Computed values

With SevenNet-0 (machine-learned potential), we obtain for Li3AgF4 (Im-3m) (remark: doubtful: the cell and its end members may not have kept one structure) an energy of mixing ΔE_mix (reference states: AgF and LiF, both in space group Pm-3m) of 139.8 meV per atom.